Computed values

We ran HSEsol on a (001)-cut slab of Al1 La3 Mg1 (~11 Å thick ({110} of the parent tetragonal lattice)) and found that its calculated E_gap is 0.00 eV.

When the Ca1 P1 Pd2 Si1(1 0 0) surface in I4mm (film 6.2 angstroms in thickness) is calculated with HSE06, the calculated E_gap is 0.00 eV.

When the L12 YPd₃(1 1 1) surface (film 11.7 angstroms in thickness) is calculated with HSE06, the calculated E_gap is 0.00 eV. In experiments on bulk YPd3 (Pm-3m), the band gap is 0 eV (a metal, no gap).

We ran rMS-RPBEl on the Ge4 Sn1(1 0 1) surface in I4₁/a (9.9 Å slab, dangling bonds saturated with H) and found that its calculated E_gap is 1.10 eV.

We ran HISS on the Cs3 Cu1 Rb2 Sb2(112̄0) surface in R3̄m (film 12.5 angstroms in thickness) and found that its calculated E_gap is 0.87 eV.

When HfTi2V2N5 in I4/mmm is calculated with LDA, the calculated E_gap is 0.00 eV.

We ran r2SCAN on the Au2 Nb3(1 1 0) surface in I4/mmm (film 7.2 angstroms in thickness) and found that its calculated E_gap is 0.00 eV.

We ran HSE06 on the Au1 Ni1 Pd2(101̄0) surface in R3̄m (film 6.4 angstroms in thickness) and found that its calculated E_gap is 0.00 eV.

We ran HSEsol on the (110) surface of VPt8 in I4/mmm (17.6 Å film) and found that its calculated E_gap is 0.00 eV.

We ran HSE06 on Al6 Ni5 Ru1 in Cmmm and found that its calculated E_gap is 0.00 eV.

When the (11-20) surface of VGaO2 in R-3m (4.1 Å film) is calculated with r2SCAN, the calculated E_gap is 0.00 eV.

When tetragonal lead titanate is calculated with HSE06, the calculated E_gap is 2.89 eV.

We ran HISS on the (11-20) surface of MgSc2Pd4Sn in R-3m (6.8 Å film) and found that its calculated E_gap is 0.00 eV.

When the Al1 Cu2 Ni1(1 0 0) surface in I4̄m2 (film 9.1 angstroms in thickness) is calculated with LDA, the calculated E_gap is 0.00 eV.

We ran MGGAC on the Cd1 Ge1 S4 Tl2(1 0 0) surface in I4̄2m (film 7.7 angstroms in thickness) and found that its calculated E_gap is 1.82 eV.

When As3 Mg2 Sb1 in Cmc2₁ is calculated with r2SCAN, the calculated E_gap is 0.77 eV.